Simulation summary

beta-zinc diphosphide (P2₁/c, No. 14), Pd_P (site 4 of 4), doped with 6.25% palladium by AM05 → theoretical highest occupied to lowest unoccupied eigenvalue gap 0.000 eV
(010)-oriented Hf₆In₅Sb surface (Cmmm, No. 65), 19.8 Å thick film by AM05 → electronic density of states near the Fermi level (within about 0.2 eV) 0.659 states/eV per atom
Mg4Ag6InHg (P2/m) by PBEsol → volume per atom 18.0 Å3/atom
BaFeO₃ (Pm3̄m, No. 221) by SOGGA → electronic density of states near the Fermi level (within about 0.4 eV) 0.260 states/eV per atom, spin polarization near the Fermi level -23.53 %, largest local magnetic moment (spin contribution) 2.832 Bohr magnetons
YRhAuAg (Pmmm, No. 47), Pt_Au, 1 out of 8 by HSE06 (remark: doubtful) → electronic density of states near the Fermi level (within about 0.4 eV) 0.099 states/eV per atom
(100)-oriented YCoSi surface (P4/nmm, No. 129), 5.9 Å thick film by BEEF-vdW → electronic density of states near the Fermi level (within about 0.2 eV) 0.941 states/eV per atom
(101)-oriented BaRhB surface (P4/nmm, No. 129), 10.8 Å thick film by r2SCAN → average nearest-neighbor distance 2.390 Å, slab thickness between the outermost nuclei 9.376 Å, min. internuclear distance 2.029 Å
Sc₃Ga₂N₅ (Immm, No. 71) by PET-OMAD-S (machine-learned potential) → volume per atom 10.5 Å3/atom
SbGaTe₃ (P2₁/m, No. 11), two-dimensional (2D) nanosheet, 1-layer by HSE06+D3 → theoretical band gap E_g 0.70 eV
HPN₂ (P2₁2₁2₁, No. 19) by r2SCAN → theoretical band gap E_g 5.41 eV
Hf₅Se₇Te₃ (P3m1, No. 156), Sn_Hf (site 5 of 5), 1 out of 15 by r2SCAN+D3(BJ) → electronic density of states near the Fermi level (within about 0.4 eV) 0.195 states/eV per atom
Cu₄ZnCdGe₂S₄Te₄ (P1, No. 1) by PBEsol → median energy of optical transitions 2.621 eV, excess enthalpy over a mechanical mixture of C2 Cu₂CdGeS₂Te₂ and C2 Cu₂ZnGeS₂Te₂ 3.184 meV/atom
Ti₂Ni₃Si₄ (Cmce, No. 64) by PBEsol → lowest Γ-point phonon frequency excluding acoustic modes (imaginary reported as negative) 78.86 cm^-1
CaMgSi2P4 (I-4), (100) surface, 12.6 Å film by HSE06 (remark: doubtful: it includes the strain energy of another functional's geometry) → surface energy σ 0.79 J m⁻²
La₄Bi₂AsN₂ (C2/m, No. 12), Sb_Bi, 1 out of 6 by r2SCAN+SOC (remark: doubtful: it includes the strain energy of another functional's geometry) → substitution energy E_sub -0.19 eV
MgAg8Sn2 (C2/m) by SevenNet-l3i5 (machine-learned potential) → lowest Γ-point phonon frequency excluding acoustic modes (imaginary reported as negative) 49.20 cm^-1